Calculated properties

orthorhombic Mg$_2$Sn$_2$Zn (space group Ibam) / r²SCAN / Zn–Sn nearest-neighbor distance 2.80 angstrom / Mg–Zn nearest-neighbor distance 2.96 angstrom
K4Pb9 (space group P21/m) / r²SCAN / closest Pb–Pb contact distance 3.09 angstrom / K–Pb nearest-neighbor distance 3.59 angstrom
orthorhombic BaBiSn$_2$Sr (space group Imm2) / r2SCAN+rVV10 / Sn–Bi nearest-neighbor distance 2.90 angstrom / closest Sn–Sn contact distance 2.90 angstrom / Sr–Bi nearest-neighbor distance 3.38 angstrom / Ba–Bi nearest-neighbor distance 3.70 angstrom
tetragonal FPuS (space group P4/nmm) / r²SCAN / Pu–F nearest-neighbor distance 2.54 angstrom / Pu–S nearest-neighbor distance 2.86 angstrom
rhombohedral Br$_6$GeNa$_2$Sn (space group R3) / r2SCAN+rVV10 / Ge–Br nearest-neighbor distance 2.59 angstrom / Sn–Br nearest-neighbor distance 2.78 angstrom / Na–Br nearest-neighbor distance 2.87 angstrom
rhombohedral RhSrZn$_2$ (space group R$\bar{3}$m) / r²SCAN / Rh–Zn nearest-neighbor distance 2.53 angstrom / Sr–Zn nearest-neighbor distance 3.19 angstrom
tetragonal B$_8$Fe$_2$Ru$_{18}$Ti$_9$ (space group P4/mbm) / r²SCAN / Ru–B nearest-neighbor distance 2.15 angstrom / Fe–B nearest-neighbor distance 2.51 angstrom / Ti–Ru nearest-neighbor distance 2.54 angstrom / Ti–B nearest-neighbor distance 2.63 angstrom
tetragonal Au$_2$Si$_2$Sr (space group I4/mmm) / r²SCAN / closest Si–Si contact distance 2.37 angstrom / Au–Si nearest-neighbor distance 2.59 angstrom / Sr–Si nearest-neighbor distance 3.35 angstrom
CuFeBr4 (space group C2221) / r2SCAN+U+rVV10 / Fe–Br nearest-neighbor distance 2.37 angstrom / Cu–Br nearest-neighbor distance 2.40 angstrom
rhombohedral Cu$_9$YZr$_2$ (space group R$\bar{3}$m) / r²SCAN / closest Cu–Cu contact distance 2.49 angstrom / Y–Cu nearest-neighbor distance 2.89 angstrom / Zr–Cu nearest-neighbor distance 2.91 angstrom
cubic AgBr$_6$Cs$_2$V (space group Fm$\bar{3}$m) / r2SCAN+U+rVV10 / V–Br nearest-neighbor distance 2.56 angstrom / Ag–Br nearest-neighbor distance 2.81 angstrom / Cs–Br nearest-neighbor distance 3.80 angstrom
monoclinic C$_2$H$_9$N$_4$O$_4$P (space group Cc) / r2SCAN+rVV10 / H–N nearest-neighbor distance 1.01 angstrom / H–O nearest-neighbor distance 1.02 angstrom / C–O nearest-neighbor distance 1.24 angstrom / C–N nearest-neighbor distance 1.32 angstrom / H–P nearest-neighbor distance 1.40 angstrom / P–O nearest-neighbor distance 1.50 angstrom
rhombohedral HfLi$_3$Se$_8$Y$_3$ (space group R$\bar{3}$m) / r²SCAN / Hf–Se nearest-neighbor distance 2.70 angstrom / Li–Se nearest-neighbor distance 2.81 angstrom / Y–Se nearest-neighbor distance 2.84 angstrom
MoO(AsF6)F3 (space group P21/c) / r2SCAN+rVV10 / Mo–O nearest-neighbor distance 1.64 angstrom / As–F nearest-neighbor distance 1.71 angstrom / Mo–F nearest-neighbor distance 1.80 angstrom
hexagonal Ti$_3$Y (space group P6$_3$/mmc) / r²SCAN / closest Ti–Ti contact distance 2.87 angstrom / Y–Ti nearest-neighbor distance 3.13 angstrom
rhombohedral Co$_8$FeSc$_3$ (space group R3m) / r²SCAN / closest Co–Co contact distance 2.38 angstrom / Sc–Co nearest-neighbor distance 2.73 angstrom / Fe–Co nearest-neighbor distance 2.76 angstrom
cubic HfMoV$_4$ (space group F$\bar{4}$3m) / r²SCAN / closest V–V contact distance 2.51 angstrom / Hf–V nearest-neighbor distance 2.95 angstrom / V–Mo nearest-neighbor distance 2.95 angstrom
Fe6NiPt12 (space group R-3) / r²SCAN / Fe–Pt nearest-neighbor distance 2.63 angstrom / Ni–Pt nearest-neighbor distance 2.75 angstrom
hexagonal CoGa$_3$Ge$_2$La$_3$ (space group P$\bar{6}$2m) / r²SCAN / Co–Ga nearest-neighbor distance 2.68 angstrom / La–Co nearest-neighbor distance 2.88 angstrom / Ga–Ge nearest-neighbor distance 2.95 angstrom
monoclinic BiCa$_2$Pd$_6$Sb (space group C2/m) / r²SCAN / Pd–Sb nearest-neighbor distance 2.61 angstrom / Pd–Bi nearest-neighbor distance 2.69 angstrom / Ca–Pd nearest-neighbor distance 2.87 angstrom
ErMnGe (space group Pnma) / r²SCAN / Mn–Ge nearest-neighbor distance 2.60 angstrom / Er–Ge nearest-neighbor distance 2.95 angstrom
triclinic C$_{20}$H$_{12}$FIO$_2$S (space group P$\bar{1}$) / r2SCAN+rVV10 / C–H nearest-neighbor distance 1.08 angstrom / C–F nearest-neighbor distance 1.34 angstrom / C–O nearest-neighbor distance 1.36 angstrom / closest C–C contact distance 1.38 angstrom / O–S nearest-neighbor distance 1.49 angstrom / C–I nearest-neighbor distance 2.10 angstrom
monoclinic Al$_2$Cu$_3$Pd (space group C2/m) / r²SCAN / closest Cu–Cu contact distance 2.45 angstrom / Cu–Al nearest-neighbor distance 2.50 angstrom / Pd–Al nearest-neighbor distance 2.59 angstrom
triclinic IrRh$_5$Ta$_4$ (space group P$\bar{1}$) / r²SCAN / Ta–Rh nearest-neighbor distance 2.66 angstrom / Ta–Ir nearest-neighbor distance 2.68 angstrom
Fe4Rh5Ir4 (space group I4/m) / r²SCAN / Fe–Rh nearest-neighbor distance 2.59 angstrom / Rh–Ir nearest-neighbor distance 2.65 angstrom
Li2(OH)Cl (space group Pnma) / r²SCAN / O–H nearest-neighbor distance 0.97 angstrom / Li–O nearest-neighbor distance 1.92 angstrom / Li–Cl nearest-neighbor distance 2.40 angstrom
HfV2Ga4 (space group I4/mmm) / r²SCAN / closest Ga–Ga contact distance 2.53 angstrom / closest V–V contact distance 2.60 angstrom / Hf–Ga nearest-neighbor distance 2.75 angstrom
rhombohedral RbCmO$_2$ (space group R$\bar{3}$m) / r²SCAN / shortest Cm–O bond length 2.40 angstrom / Rb–O nearest-neighbor distance 2.95 angstrom
monoclinic AuCd$_3$Li$_8$ (space group Cm) / r²SCAN / Li–Au nearest-neighbor distance 2.73 angstrom / closest Li–Li contact distance 2.80 angstrom / Li–Cd nearest-neighbor distance 2.87 angstrom
orthorhombic InSe (space group Pmmn) / r2SCAN+rVV10 / In–Se nearest-neighbor distance 2.56 angstrom
orthorhombic Ga$_3$La$_2$Pt$_5$ (space group Ibam) / r²SCAN / Pt–Ga nearest-neighbor distance 2.45 angstrom / La–Pt nearest-neighbor distance 3.16 angstrom
monoclinic Na$_3$S$_4$U (space group P2/c) / r²SCAN / U–S nearest-neighbor distance 2.55 angstrom / Na–S nearest-neighbor distance 2.79 angstrom